At the PBE level, a (110)-oriented surface of HfZr2CN2 in I4mm (9.2 Å thin film) shows a workfunction of 2.56 eV. At the PBE level, a film, in (001) orientation, of molybdenum monoarsenide (approx. thickness 10 Å, Ta instead of the outermost Mo) shows a workfunction of 3.46 eV. At the PBEsol level, a (11-20)-oriented surface of Ce2NiSi3 in P-6m2 (4.0 Å thin film) shows a workfunction of 4.01 eV. According to PBEsol, the (110) surface of BeCo in Pm-3m (14.5 Å film) has a workfunction of 5.07 eV. According to LDA, the (11-20) surface of TaNbC2 in R-3m (7.8 Å film) has a workfunction of 4.24 eV. According to PBE, the (010) surface of PdAg2ZnAl4 in Amm2 (5.9 Å film) has a workfunction of 4.28 eV. According to PBEsol, the (010) surface of YScIn2N4 in C2/m (5.0 Å film) has a workfunction of 3.84 eV. At the PBEsol level, a 2D slab of Hf2ReS3Se3 (remark: doubtful) shows a workfunction of 5.59 eV. At the PBE level, a (001)-oriented surface of Zr2N in P4_2/mnm (4.9 Å thin film) shows a workfunction of 3.29 eV. At the PBE level, a (010)-oriented surface of Si3CSn2 in Imm2 (11.8 Å thin film) shows a workfunction of 4.35 eV. According to PBE, a 2D slab of ZrMo2S6 in Cm (2-layer) has a workfunction of 6.00 eV. At the PBEsol level, a (110)-oriented surface of TiNbC2 in P4/mmm (8.8 Å thin film) shows a workfunction of 3.96 eV. At the PBEsol level, a (001)-oriented surface of K2NiF4-type Ba2RuO4 (20.0 Å thin film) shows a workfunction of 2.07 eV. At the LDA level, a 2D slab of CdNiTiTe4 in R3m (2-layer) (remark: doubtful) shows a workfunction of 4.79 eV. At the PBEsol level, a (001)-oriented surface of MoSi2-type Au2Al in I4/mmm (13.1 Å thin film) shows a workfunction of 4.89 eV. According to PW91, the (110) surface of YCu in Pm-3m (14.5 Å film) has a workfunction of 2.65 eV. According to PBE, a (010)-oriented surface of BiVN2F2 in Cmmm (7.5 Å thin film) has a workfunction of 5.73 eV. According to PBEsol, a film, in (100) orientation, of Fe4Co (≈11-Å-thick layer, film plane {211} in the underlying cubic frame, outermost Fe exchanged for Mn) has a workfunction of 4.21 eV. According to r2SCAN, the (110) surface of Au in Fm-3m (17.2 Å film) has a workfunction of 5.01 eV. As measured, it has a work function of 5.16 eV (single crystal, (110) face, recommended from several methods). According to LDA, a (001)-oriented surface of Ti2Ag in I4/mmm (6.0 Å thin film) has a workfunction of 4.35 eV. According to PBEsol, the (110) surface of Ti2GeSi3 in C2221 (6.0 Å film) has a workfunction of 4.72 eV. At the revPBE level, a (100)-oriented surface of CoNiGeSi in P2_1 (4.5 Å thin film) shows a workfunction of 4.34 eV. At the PBE level, a (100)-oriented surface of RuNiGe2 in P2_1 (4.8 Å thin film) shows a workfunction of 4.47 eV. According to rev-vdW-DF2, a 2D slab of yttrium monochloride in R-3m (2-layer) has a workfunction of 4.97 eV. According to r²SCAN+rVV10, a (10-10)-oriented surface of diplatinum silicide in P-62m (5.6 Å thin film) has a workfunction of 5.26 eV. As measured, Pt2Si (I4/mmm) has a work function of 5.6 eV. At the PBE+D3 level, a (001)-oriented surface of ZnAl2 in Immm (16.9 Å thin film) shows a workfunction of 4.04 eV. According to PBE, a (10-10)-oriented surface of titanium monoxide in P-62m (7.1 Å thin film) has a workfunction of 3.01 eV. When TiO (phase not stated) is measured, the work function is 4.7 eV (photoemission spectroscopy). According to r2SCAN, a (100)-oriented surface of yttrium nickel borocarbide in I4/mmm (3.5 Å thin film) has a workfunction of 4.37 eV. According to r2SCAN, the (110) surface of MnRhP4 in P2/m (4.8 Å film) (remark: doubtful) has a workfunction of 4.88 eV. According to PBE, the (0001) surface of NbMo2 in P-3m1 (14.0 Å film) has a workfunction of 3.87 eV. According to r2SCAN, a (100)-oriented surface of YTaGa6 in I4mm (4.0 Å thin film) (remark: doubtful: the cells may differ in a second way, such as a distortion that only some of them made, so their differences needn't come from the stated change) has a workfunction of 3.85 eV. According to optB88-vdW, a (11-20)-oriented surface of Cu2SnBi in P-6m2 (8.5 Å thin film) has a workfunction of 4.41 eV.